Simulation summary

We ran DFT (r2SCAN) on ZrMnCoP₂ in I4̄m2 and found that its absorptive part ε2 of the interband dielectric function averaged from 800 to 2500 nm is 37.

When AcMg₂NbN₄ in Pmn2₁ is calculated with DFT (r2SCAN), the calculated band-gap energy is 2.48 eV.

We ran DFT (r2SCAN) on Fe₃Rh₂ in R3̄m and found that its magnetic polarization J is 2.01 T and its spin polarization P at the Fermi energy is -50 %. When Fe0.6Rh0.4 (alloy) is measured, the saturation moment per atom is 2.26 μB (0 K).

When U3Cu4Ge4 in Immm is calculated with DFT (r2SCAN), the copper electric field gradient (Vzz) is -2.19 ×10²¹ V/m², the Cu quadrupolar asymmetry parameter ηQ is 0.51, the unsigned quadrupole coupling constant (QCC) of Cu is 11.7 MHz and the maximum copper nuclear quadrupole resonance (NQR) frequency is 6.08 MHz.

When La₈PdAu₂ in C2/m is calculated with DFT (r2SCAN), the worst-axis ρ0λ is 31.6 ×10⁻¹⁶ Ω m².

When half-Heusler LiZnP is calculated with DFT (r2SCAN), the occupation n_3d per Zn atom is 10, the DOS-weighted average of E − E_VBM over occupied Zn 3d states is -7.22 eV, the occupation n_3p per P atom is 4.8 and the DOS-weighted average of E − E_VBM over occupied P 3p states is -2.85 eV.

We ran DFT (r2SCAN) on Ti₄CN in P2/m and found that its magnetic polarization J is 0.16 T and its spin polarization P at the Fermi energy is 32 %.

We ran DFT (r2SCAN) on Pd₅AuSn₃ in P6₃/mcm and found that its density of states at the Fermi energy including spin-orbit interaction is 0.28 per eV per atom.

When KCmSiS₄ in P2₁ is calculated with r2SCAN+rVV10, the conduction-band effective mass is 18.00 m_e.

We ran r2SCAN+U on Sr2FeSbO6 in P21/c and found that its calculated smallest direct band-gap energy Eg,dir is 2.49 eV and its calculated energy gap including spin-orbit interaction is 2.48 eV.

We ran r2SCAN+rVV10 on spinel Lu₂MnSe₄ and found that its shortest Mn–Se distance is 2.54 Å and its shortest Lu–Se distance is 2.79 Å.

When Ni₇Sb₃ in C2/m is calculated with DFT (r2SCAN), the unscreened Drude plasma energy is 3.27 eV, the lowest bare plasma energy over all polarisations is 2.73 eV, the lowest bulk plasmon energy is 17.19 eV, the plasmonic figure of merit −ε′/ε″ at 633 nm is 0.31, the solar absorptivity of the opaque material is 40 % and the visible light transmission (VLT) through a 10 nm film is 28 %.